Y6Ga2SeS11 [Cm]
functional: hybrid DFT (HSE06)
mean atomic volume: 23 Å^3/atom

SrTeO4 [P2/c], (010) surface, 12.1 Å film
functional: DFT (r2SCAN)
ionisation energy: 5.8 eV

Mg3VO4 [#65]
functional: DFT (LDA)
largest on-site spin moment: 2.271 μB

BeCdSSe [#156], (11-20) facet, 17.1 Å film
functional: r²SCAN+rVV10
remark: doubtful: it includes the strain energy of another functional's geometry
E_surf: 0.1 J m-2

Sr5Si2Bi [#140], neutral Si vacancy, 32-atom cell
functional: DFT (r2SCAN)
largest host-atom relaxation distance: 0.222 Å

Fr2NaInBr6 [Fm-3m], neutral Fr interstitial, 30-atom cell, from the pure elements
functional: PET-MAD-S 1.6 (machine-learned potential)
E_form: 1.4 eV

Ga6Sn [#125], (101) facet, 9.4 Å film
functional: WC
near-Fermi-level density of states (DOS, window half-width ≈ 0.2 eV): 0.433 states/eV per atom

ordered Ti5Ge1.5Si1.5 [#38]
functional: HISS
near-Fermi-level density of states (DOS, window half-width ≈ 0.4 eV): 0.388 states/eV per atom

TiHf2NbO8 [#25], substitutional Zr on the Hf site (site 2 of 2), 1 in 4
functional: DFT (r2SCAN)
remark: doubtful: it includes the strain energy of another functional's geometry
substitution energy E_sub: 0.4 eV

Zr2PS2 [#166], substitutional Se on the S site, 1 in 14
functional: HSE06+D3(BJ)
near-Fermi-level density of states (DOS, window half-width ≈ 0.4 eV): 0.276 states/eV per atom

SiC2N4 [#224], substitutional Mo on the Si site, 1 in 8
functional: vdW-DF2
total magnetization of the cell: 1.999 μB
largest on-site spin moment: 1.212 μB

Mg2HgZn2Te5 [Imm2], neutral Te vacancy (next to 2 Hg and 2 Zn), 30-atom cell
functional: DD-r²SCANH
calculated largest energy gap near the Fermi level: 2.521 eV
calculated gap between the highest occupied and lowest unoccupied levels: 2.521 eV

Fe2Pt2Ni3 [I4/mmm]
functional: DFT-PBEsol
a-axis length: 2.631 Å
c: 24.64 Å
crystallographic density D_x: 13.20 g cm⁻³
mean nearest-neighbour (NN) spacing: 2.523 Å
shortest interatomic distance: 2.425 Å

TaPt6Ga [#123]
functional: DFT (r2SCAN)
a-axis length: 3.950 Å
c: 7.860 Å

ordered AlP0.625As0.375 [#8]
functional: PET-OMat-S (machine-learned potential)
shear modulus (VRH average): 44.09 GPa
E_Hill: 110.8 GPa
Voigt-Reuss-Hill Poisson ratio ν_VRH: 0.257
empirically estimated Vickers hardness: 6.658 GPa

Sc3Zn4Al2 [#12], (110) facet, 7.7 Å film
functional: TM
near-Fermi-level density of states (DOS, window half-width ≈ 0.2 eV): 0.819 states/eV per atom